DFT results

a-SbTeSe (atomic ratio Sb:Te:Se = 16:34:50) was studied in r²SCAN+rVV10 (remark: a learned potential made the glass; this method failed its lab check; its conductivities tend to be low), where its thermal conductivity (Allen-Feldman, 600 K) equals 0.145 W m⁻¹ K⁻¹.

Within r²SCAN+rVV10, a-C:H (91 at.% C and 9 at.% H, mass density 2.639 g cm⁻³) (remark: a learned potential made the glass; this method failed its lab check; its conductivities tend to be low) is found to have a thermal conductivity (Allen-Feldman, 600 K) of 2.89 W m⁻¹ K⁻¹.

Within r²SCAN+rVV10, a-Si–Sr–O (29.8 at.% Si, 5.3 at.% Sr and 64.9 at.% O) (remark: a learned potential made the glass; this method failed its lab check; its conductivities tend to be low) is found to have a thermal conductivity (Allen-Feldman, 100 K) of 0.405 W m⁻¹ K⁻¹, a thermal conductivity (Allen-Feldman, 150 K) of 0.553 W m⁻¹ K⁻¹, a thermal conductivity (Allen-Feldman, 200 K) of 0.657 W m⁻¹ K⁻¹, a thermal conductivity (Allen-Feldman, 250 K) of 0.734 W m⁻¹ K⁻¹, a thermal conductivity (Allen-Feldman, 400 K) of 0.874 W m⁻¹ K⁻¹ and a thermal conductivity (Allen-Feldman, 500 K) of 0.926 W m⁻¹ K⁻¹.

a-AsSbSe (atomic ratio As:Sb:Se = 18:22:60) was studied in r²SCAN+rVV10 (remark: a learned potential made the glass; this method failed its lab check; its conductivities tend to be low), where its thermal conductivity (Allen-Feldman, 600 K) equals 0.161 W m⁻¹ K⁻¹.

Within r²SCAN+rVV10, amorphous Y39Hf38La23 oxynitride with 45% N (remark: a learned potential made the glass; this method failed its lab check; its conductivities tend to be low) is found to have a thermal conductivity (Allen-Feldman, 100 K) of 0.417 W m⁻¹ K⁻¹, a thermal conductivity (Allen-Feldman, 150 K) of 0.545 W m⁻¹ K⁻¹, a thermal conductivity (Allen-Feldman, 200 K) of 0.635 W m⁻¹ K⁻¹, a thermal conductivity (Allen-Feldman, 250 K) of 0.697 W m⁻¹ K⁻¹, a thermal conductivity (Allen-Feldman, 400 K) of 0.791 W m⁻¹ K⁻¹ and a thermal conductivity (Allen-Feldman, 500 K) of 0.818 W m⁻¹ K⁻¹.

amorphous Si94Mg6 oxynitride with 73% N was studied in r²SCAN+rVV10 (remark: a learned potential made the glass; this method failed its lab check; its conductivities tend to be low), where its thermal conductivity (Allen-Feldman, 600 K) equals 1.58 W m⁻¹ K⁻¹.

Within r²SCAN+rVV10, a-Si–Al–O–N (26.4 at.% Si, 13 at.% Al, 37.6 at.% O and 23.1 at.% N) (remark: a learned potential made the glass; this method failed its lab check; its conductivities tend to be low) is found to have a thermal conductivity (Allen-Feldman, 100 K) of 0.485 W m⁻¹ K⁻¹, a thermal conductivity (Allen-Feldman, 150 K) of 0.747 W m⁻¹ K⁻¹, a thermal conductivity (Allen-Feldman, 200 K) of 0.943 W m⁻¹ K⁻¹, a thermal conductivity (Allen-Feldman, 250 K) of 1.09 W m⁻¹ K⁻¹, a thermal conductivity (Allen-Feldman, 400 K) of 1.35 W m⁻¹ K⁻¹ and a thermal conductivity (Allen-Feldman, 500 K) of 1.44 W m⁻¹ K⁻¹.

a-Si–Ge–O (23.3 at.% Si, 10 at.% Ge and 66.7 at.% O) was studied in r²SCAN+rVV10 (remark: a learned potential made the glass; the cells have voids; this method failed its lab check; its conductivities tend to be low), where its thermal conductivity (Allen-Feldman, 100 K) equals 0.445 W m⁻¹ K⁻¹, its thermal conductivity (Allen-Feldman, 150 K) equals 0.584 W m⁻¹ K⁻¹, its thermal conductivity (Allen-Feldman, 200 K) equals 0.674 W m⁻¹ K⁻¹, its thermal conductivity (Allen-Feldman, 250 K) equals 0.735 W m⁻¹ K⁻¹, its thermal conductivity (Allen-Feldman, 400 K) equals 0.845 W m⁻¹ K⁻¹ and its thermal conductivity (Allen-Feldman, 500 K) equals 0.885 W m⁻¹ K⁻¹.

Within r²SCAN+rVV10, a-Zr–Hf–O (20.3 at.% Zr, 13 at.% Hf and 66.7 at.% O) (remark: a learned potential made the glass; this method failed its lab check; its conductivities tend to be low) is found to have a thermal conductivity (Allen-Feldman, 600 K) of 1.09 W m⁻¹ K⁻¹.

Within r²SCAN+rVV10, a-Si–K–P–Na–O (19.6 at.% Si, 11.8 at.% K, 5.9 at.% P, 2 at.% Na and 60.8 at.% O) (remark: a learned potential made the glass; this method failed its lab check; its conductivities tend to be low) is found to have a thermal conductivity (Allen-Feldman, 600 K) of 0.622 W m⁻¹ K⁻¹.

Within r²SCAN+rVV10, a-Hf–Al–Si–O–N (25.8 at.% Hf, 7.9 at.% Al, 6 at.% Si, 30.2 at.% O and 30.2 at.% N) (remark: a learned potential made the glass; this method failed its lab check; its conductivities tend to be low) is found to have a thermal conductivity (Allen-Feldman, 100 K) of 0.349 W m⁻¹ K⁻¹, a thermal conductivity (Allen-Feldman, 150 K) of 0.490 W m⁻¹ K⁻¹, a thermal conductivity (Allen-Feldman, 200 K) of 0.606 W m⁻¹ K⁻¹, a thermal conductivity (Allen-Feldman, 250 K) of 0.696 W m⁻¹ K⁻¹, a thermal conductivity (Allen-Feldman, 400 K) of 0.851 W m⁻¹ K⁻¹ and a thermal conductivity (Allen-Feldman, 500 K) of 0.902 W m⁻¹ K⁻¹.

Within r²SCAN+rVV10, a-Ta–Al–O (27.3 at.% Ta, 1.7 at.% Al and 70.9 at.% O) (remark: a learned potential made the glass; this method failed its lab check; its conductivities tend to be low) is found to have a thermal conductivity (Allen-Feldman, 600 K) of 0.820 W m⁻¹ K⁻¹.